{"formula": "aminated monoclinic HfO2(001) (bridging NH2: 3.8 nm⁻², bridging OH: 3.8 nm⁻²)", "case": "surface O atom (bonded to 2 Hf, and to Hf of the adsorbate; accepting an H bond from O; 0.3 Å below the adsorbate-free surface's top heavy atom) beside intact adsorbed Hf(NMe2)4, coverage 0.95 per nm²", "xc": "HSE06 ΔSCF on r²SCAN+rVV10 geometries", "remark": "its lab check passed, but had no case like this; the surface is metastable, as it has a lower form; at best metastable, as a reacted form is lower", "O 1s binding energy (referenced to the vacuum level of the adsorbate-free surface, calibrated to one measured line) [eV]": 534.78, "ΔEB(O 1s) relative to the substrate line [eV]": 0.08}
{"formula": "α-cristobalite SiO2(101) with 4.9 single silanols per nm²", "case": "surface O atom (bonded to Si, and to Ga of the adsorbate; accepting an H bond from O; 0.1 Å below the adsorbate-free surface's top heavy atom) beside reacted Ga(NEt2)3 (turned into C12H31GaN3 (with H from the slab, on O)), coverage 0.61 per nm²", "xc": "PBEsol ΔSCF on r²SCAN+rVV10 geometries", "remark": "its lab check passed, but had no case like this; other products may be lower", "O 1s binding energy (referenced to the vacuum level of the adsorbate-free surface, calibrated to one measured line) [eV]": 536.69, "ΔEB(O 1s) relative to the substrate line [eV]": -1.26}
{"formula": "hydroxylated α-Al2O3(0001), with 5.1 terminal OH and 5.1 bridging OH per nm²", "case": "surface O atom (bonded to 2 H and Al; donating an H bond to O; 0.3 Å below the adsorbate-free surface's top heavy atom) beside intact adsorbed acetic acid, coverage 0.73 per nm²", "xc": "PBEsol ΔSCF on r²SCAN+rVV10 geometries", "remark": "a bond of the surface opens", "O 1s binding energy (referenced to the vacuum level of the adsorbate-free surface, calibrated to one measured line) [eV]": 539.40, "ΔEB(O 1s) relative to the substrate line [eV]": 2.89}